Formula & Space group & Functional & Remark & B_0 [GPa] \\
\hline
NbHgI4 & C2/m & LDA & doubtful: it relaxed to a cell whose proportions differ from the given one's by over 8% & 25 \\
Sr2Pb3GeSb3As & Cm & GGA-PBEsol & - & 38 \\
MgCdHg3Te5 & R3m & PET-OMat-S (machine-learned potential) & - & 33 \\
Al1 Lu1 O8 Ta2 & Cmmm & MACE-MPA-0 (machine-learned potential) & - & 187 \\